First-principles data

Task: estimate the HSE06 result for YNbIr2Sb2 (Pmn21, No. 31).
Answer: high-frequency dielectric constant 15.0, refr. index 3.87, n_max − n_min 0.042, electronic zero-frequency reflectivity R(0) 0.347 and high-frequency polarizability α_∞ 25.4 Å³ per formula unit

Task: estimate the r2SCAN result for LiBaZr2F11 (I4/m, No. 87).
Answer: high-frequency dielectric constant 2.51, ionic permittivity 7.86, refr. index 1.59, n_max − n_min 0.020, electronic zero-frequency reflectivity R(0) 0.051 and high-frequency polarizability α_∞ 15.1 Å³ per formula unit